[r²SCAN] rhombohedral N2ScTi (R-3m, No. 166), neutral V(N): M_tot(with vacancy) − M_tot(pristine) = 0.00 μB